First-principles data

Calculations on a sheet of BiSbTe3 (R3m) (2 layers) with r2SCAN+D4 yield a theoretical band gap of 0.6 eV.